Eu(OH)At (Pnma) by r2SCAN → magnitude of the Eu spin magnetic moment with spin-orbit coupling 6.71 μ_B, total ms (with SOC) 6.98 μB per formula unit
FeRuIrGa intermetallic (F4̄3m) by r2SCAN → magnitude of the Fe spin magnetic moment with spin-orbit coupling 3.30 μ_B, magnitude of the Ru spin magnetic moment with spin-orbit coupling 0.57 μ_B, magnitude of the Ir spin magnetic moment with spin-orbit coupling 0.38 μ_B, total ms (with SOC) 4.18 μB per formula unit
CoNi₂Pt₆ intermetallic (P1̄) by r2SCAN → magnitude of the Co spin magnetic moment with spin-orbit coupling 2.24 μ_B, magnitude of the Ni spin magnetic moment with spin-orbit coupling 0.98 μ_B, magnitude of the Pt spin magnetic moment with spin-orbit coupling 0.33 μ_B, total ms (with SOC) 5.84 μB per formula unit
thallium protactinium neptunium oxide (Tl₄PaNp₃O₁₂) (R3̄) by r2SCAN+U → magnitude of the Np spin magnetic moment with spin-orbit coupling 1.63 μ_B, total ms (with SOC) 5.63 μB per formula unit
MoPt₉Zn₂ intermetallic (P4/mmm) by r2SCAN → magnitude of the Mo spin magnetic moment with spin-orbit coupling 0.42 μ_B, total ms (with SOC) 0.46 μB per formula unit
Ca2PuHfN4 (P2/m) by r2SCAN → magnitude of the Pu spin magnetic moment with spin-orbit coupling 3.43 μ_B, total ms (with SOC) 3.83 μB per formula unit
Y₃CmZr₄O₁₄ (R3̄m) by r2SCAN → absolute local spin moment on curium including SOC 6.24 μ_B, total ms (with SOC) 6.83 μB per formula unit
CuWO4 (P-1) by r2SCAN → magnitude of the Cu spin magnetic moment with spin-orbit coupling 0.66 μ_B
calcium copper iridium oxide (Ca₃CuIrO₆) (C2/c) by r2SCAN → magnitude of the Cu spin magnetic moment with spin-orbit coupling 0.60 μ_B
mercury plutonium ruthenium oxide (HgPuRuO₆) (C2/c) by r2SCAN+U → magnitude of the Pu spin magnetic moment with spin-orbit coupling 2.60 μ_B, magnitude of the Ru spin magnetic moment with spin-orbit coupling 1.40 μ_B
tungsten manganese silicide (W₂Mn₃Si) (P6₃/mmc) by r2SCAN → magnitude of the Mn spin magnetic moment with spin-orbit coupling 1.90 μ_B
Fe₂Ir intermetallic (C2/m) by r2SCAN → magnitude of the Fe spin magnetic moment with spin-orbit coupling 3.01 μ_B, magnitude of the Ir spin magnetic moment with spin-orbit coupling 0.62 μ_B, total ms (with SOC) 6.44 μB per formula unit
WFeRuZn intermetallic (F4̄3m) by r2SCAN → magnitude of the Fe spin magnetic moment with spin-orbit coupling 2.31 μ_B, magnitude of the Ru spin magnetic moment with spin-orbit coupling 0.39 μ_B
Fe2Pt5Al (Pbam) by r2SCAN → magnitude of the Fe spin magnetic moment with spin-orbit coupling 3.45 μ_B
sodium hafnium vanadium selenide (NaHfVSe₄) (Cm) by r2SCAN+rVV10 → magnitude of the V spin magnetic moment with spin-orbit coupling 1.81 μ_B
Hf3Co2RhGa3 (P-62m) by r2SCAN → magnitude of the Co spin magnetic moment with spin-orbit coupling 0.95 μ_B
Cm₂SnS₅ (Pbam) by r2SCAN → absolute local spin moment on curium including SOC 6.53 μ_B
bismuth cobalt oxide (Bi₁₂CoO₂₀) (I23) by r2SCAN+U → magnitude of the Co spin magnetic moment with spin-orbit coupling 2.97 μ_B, total ms (with SOC) 4.99 μB per formula unit
HfMn₂Al₅ intermetallic (I4/mmm) by r2SCAN → magnitude of the Mn spin magnetic moment with spin-orbit coupling 2.94 μ_B, total ms (with SOC) 5.61 μB per formula unit
rubidium yttrium protactinium sulfide (Rb₂Y₂PaS₆) (C2/m) by r2SCAN+rVV10 → magnitude of the Pa spin magnetic moment with spin-orbit coupling 0.82 μ_B, total ms (with SOC) 0.93 μB per formula unit
TlGdP₂Se₆ (P2₁) by r2SCAN+rVV10 → magnitude of the Gd spin magnetic moment with spin-orbit coupling 7.00 μ_B, total ms (with SOC) 6.98 μB per formula unit
thallium lead chromium chloride (TlPbCrCl₆) (P312) by r2SCAN+U+rVV10 → magnitude of the Cr spin magnetic moment with spin-orbit coupling 2.74 μ_B
CsKNpS3 (C2/c) by r2SCAN+rVV10 → magnitude of the Np spin magnetic moment with spin-orbit coupling 2.70 μ_B, total ms (with SOC) 2.88 μB per formula unit
cesium nickel protactinium selenide (CsNiPaSe₃) (P2₁/m) by r2SCAN+rVV10 → magnitude of the Ni spin magnetic moment with spin-orbit coupling 0.11 μ_B, magnitude of the Pa spin magnetic moment with spin-orbit coupling 0.19 μ_B, total ms (with SOC) 0.11 μB per formula unit
francium phosphide (Fr₃P₂) (C2/c) by r2SCAN+rVV10 → magnitude of the P spin magnetic moment with spin-orbit coupling 0.15 μ_B, total ms (with SOC) 0.99 μB per formula unit
lithium barium plutonium oxide (LiBa₄Pu₃O₁₂) (C2/m) by r2SCAN+U → magnitude of the Pu spin magnetic moment with spin-orbit coupling 2.51 μ_B, total ms (with SOC) 2.85 μB per formula unit
silver bismuth cobalt fluoride (AgBiCo₂F₈) (Cmmm) by r2SCAN+U → magnitude of the Co spin magnetic moment with spin-orbit coupling 2.63 μ_B
WCr₄ intermetallic (I4/m) by r2SCAN → magnitude of the W spin magnetic moment with spin-orbit coupling 0.80 μ_B, magnitude of the Cr spin magnetic moment with spin-orbit coupling 2.15 μ_B
MgPd₆Pt intermetallic (P4/mmm) by r2SCAN → magnitude of the Pt spin magnetic moment with spin-orbit coupling 0.00 μ_B, total ms (with SOC) 0.00 μB per formula unit
bismuth manganese selenide (Bi₄MnSe₇) (Cm) by r2SCAN+rVV10 → magnitude of the Mn spin magnetic moment with spin-orbit coupling 4.33 μ_B
Cs₂U₂O₅F₂ (C2/m) by r2SCAN+U → magnitude of the U spin magnetic moment with spin-orbit coupling 0.75 μ_B
sodium actinium protactinium selenide (Na₂AcPaSe₄) (P2/m) by r2SCAN+rVV10 → magnitude of the Pa spin magnetic moment with spin-orbit coupling 1.30 μ_B